First-principles data

* vanadium aluminium carbide (V2AlC) (space group P63/mmc), osmium diffusing interstitially: r2SCAN meta-GGA (remark: not checked against measurements) migration barrier within the (001) plane 0.66 eV, upper limit on the migration energy for diffusion in all three dimensions 6.13 eV, highest saddle-point energy along the Os diffusion path relative to bulk Os 4.04 eV
* polar orthorhombic (Pca21) Hf0.75Zr0.25O2 with Ti on 6.25% of the cation sites, stress-free, one quasi-random Hf23Zr7Ti2O64 cell: r2SCAN+rVV10 (remark: not checked against measurements) Hill-averaged bulk modulus 209 GPa, Hill average of the shear modulus, μH 115 GPa
* dipalladium silicide (Pd2Si) (space group P-62m), vacancy-mediated migration of niobium, on Pd's site, paired with a vacancy of Pd: PBEsol on r2SCAN geometries (remark: not checked against measurements) solute–vacancy binding energy (positive = attractive) 0.16 eV
* a parallel bilayer of GaSe-type AlSe on HfSe2 in AbC AbbA stacking, sites lettered from the bottom, anions in capitals, strained to a common lattice: rev-vdW-DF2 (remark: not checked against measurements) electrostatic potential jump from the vacuum below to the vacuum above 102.0 mV, interlayer shear phonon frequency with the layers treated as rigid 16.1 1/cm, layer-breathing phonon frequency with the layers treated as rigid 29.5 1/cm
* sinoite (disilicon dinitride oxide), phosphorus–carbon complex (P_Si–C_N), in its lowest form at each charge: HSE06 hybrid DFT (remark: the pair may not be bound; not checked against measurements) lowest of the three principal elastic dipole components, charge -2, Fermi level pinned to the VBM (positive = lattice dilation) 5.3 eV, median eigenvalue of Pij for q = -2 and EF = Ev (positive = lattice expansion) 11.7 eV, maximum principal elastic dipole, charge -2, EF − E_VBM = 0 (positive for expansion) 20.4 eV
* the reaction CH3CH2I* → CH2CH2I* + H* on Rh(111) precovered with 1.9 (MeCp) per nm², 1.57 nm² cell: harmonic transition-state theory on RPBE//rev-vdW-DF2 (remark: only an estimate, as no saddle converged; may be too fast, as any rise to the separated fragments isn't counted; a reactant or product has no intact minimum; further bonds break past the saddle; the reactant is unbound in this method, so this means little) 200 °C forward rate constant, log10(k/s⁻¹) 0.0, 300 °C forward rate constant, log10(k/s⁻¹) 2.2, 400 °C forward rate constant, log10(k/s⁻¹) 3.7
* GaN (space group P63mc), recoiling Ga atom, wurtzite structure, bonded to 4 N, 192-atom cell at 0 K, kicked about 3° off the line of one of its bonds, towards that neighbour, 3° from pointing at a bonded neighbour, 108° from the c axis, on a line that passes 0.1 Å from the N atom 1.9 Å ahead, one trajectory after a recoil of 27.1 eV: r2SCAN molecular dynamics final N_vac(Ga) 1, final N_vac(N) 0.00, number of surviving interstitials, off-site atoms and antisites 3, number of atoms that replaced another atom of the same element 0.00, final PKA distance d_final from its starting site 3.2 Å
* fourth transition state in the aqueous cleavage of the Si-O bond of Si(OH)3-OHf(OH)3 (a cluster model of a silicate of Hf) by H3PO4, 3 further explicit waters, etchant at 1 mol/L, associative path; at this point: Si-O breaks: ωB97M-V/SMD//B3LYP-D4 Wiberg bond index of the Si–O bond to the leaving group 0.23, IAO atomic charge at the Si centre 1.90 e, q_IAO(leaving O) -0.80 e